Calculated properties

[PBEsol] Σ5 (001) twist grain boundary in rock-salt TaC (remark: not checked against measurements): excess energy of the grain boundary per unit area = 2.460 J/m²
[r2SCAN+rVV10] H-free amorphous silicon oxycarbide with 9 at.% C (Si₄₂C₁₀O₆₄ model), one HF molecule, at one cell's bottleneck, in a ring of 13 Si, 1 C and 12 O atoms, centred 2.87 Å from the nearest atom of the undisturbed glass, closest contact H to O 2.29 Å, at the transition state (remark: the glass is a bond-switching model; for the intact gas, which may also react with the glass; a lower path may be missing): highest harmonic frequency from the guest-only partial Hessian = 3980 cm-1, 2nd highest harmonic frequency of the guest (host atoms fixed) = 380 cm-1, 3rd highest harmonic eigenfrequency of the guest with the glass immobilised = 130 cm-1, 4th highest guest harmonic frequency in the frozen-host approximation = 90 cm-1, 5th highest guest harmonic frequency in the frozen-host approximation = 70 cm-1
[ωB97M-V//ωB97X-D3(BJ)] gaseous GaMe(CH2tBu), name: methyl(neopentyl)gallium (remark: not checked against measurements): adiabatic electron affinity = 1.09 eV
[r2SCAN+rVV10//rev-vdW-DF2] the reaction cyclo[C(CH2CH3)CH2CH2CH2CH]* → cyclo[C(CH2CH3)CH2CH2CHCH]* + H* on Ru(10-11) (remark: the same calculation in rev-vdW-DF2 missed its lab check): activation energy (Ea) relative to the adsorbed reactant state = 0.19 eV, TS energy vs. gas-phase reactant = -1.86 eV
[HSE06-D3(BJ) on r2SCAN+rVV10 geometries] an antiparallel bilayer of MgCl2 on H-MoTe2 in AbA AcB stacking, sites lettered from the bottom, anions in capitals, strained to a common lattice (remark: not checked against measurements): electrostatic potential of the top vacuum region relative to the bottom one = 80.9 mV
[PBE0-D3(BJ)//ωB97X-D3(BJ)] pre-reaction complex of the gas-phase insertion Al(CH₃)₂Cl + SiCl₂ → Al(SiCl₃)(CH₃)₂, singlet (remark: not checked against measurements): enthalpy relative to the separated reactants at 298 K = -91.0 kJ mol⁻¹
[HSE06 on r2SCAN+rVV10 geometries] antipolar orthorhombic (Pbca) ZrO2 with Ce on 12.5% of the cation sites, with the dopants filling adjacent cation planes in turn, normal to the polar phase's a axis, stress-free, Zr28Ce4O64 cell (remark: not checked against measurements): top of the occupied states relative to that of the polar Pca2_1 phase, anion-aligned = -0.09 eV, conduction band minimum relative to that of the polar Pca21 phase (aligned at the anions) = -0.03 eV
[DD-PBE0] H_O (one H on an O site) in amorphous In-Ga-Zn oxide with In:Ga:Zn = 1:4:1, mean over sites, Fermi level at the conduction band minimum, against ½O2 and ½H2 (remark: a learned potential made the glass; not checked against measurements; some of its traps are shallow in r2SCAN, and may ionise in a larger cell): energy of formation for charge state -1 = 4.24 eV
[r2SCAN+rVV10] substrate-free ZrO₂ film 8 cation layers thick, cut parallel to the (100) plane of the tetragonal P42/nmc crystal, indexed on a 3.6 × 3.6 × 5.2 Å cell, with 3 × (O replaced by NH) on each face per 37 Å² cell (remark: not checked against measurements; it may have no barrier to the lower form; only metastable): diagonal component of the surface stress tensor along the 5.20 Å cell edge (tension positive) = 1.03 N/m, surface stress σs perpendicular to the 5.20 Å cell vector (negative if compressive) = 6.48 N/m, shear surface stress abs(f12) (axis 1 along the 5.20 Å lattice vector) = 0.10 N/m
[CCSD(T)//ωB97X-D3(BJ)] gas-phase dissociative ionization e⁻ + GeMeF3 → GeF3⁺ + CH3 + 2 e⁻ (remark: not checked against measurements): reaction threshold energy from thermochemistry at 0 K = 13.79 eV
[r2SCAN] (112̄7)[11̄00] STGB in hcp Ti (remark: a lower structure may exist; may depend on the cell's size): min. Ti-Ti interatomic distance, d_min = 2.49 Å
[r2SCAN] B4 C1 (Cm), arsenic interstitial (Asᵢ) (remark: the guest may have taken a host atom's site): nearest-neighbour distance dNN of As (neighbour: B), charge +3 = 1.87 Å, nearest-neighbour distance dNN of As (neighbour: B), charge +2 = 1.85 Å, nearest-neighbour distance dNN of As (neighbour: B), charge +1 = 1.86 Å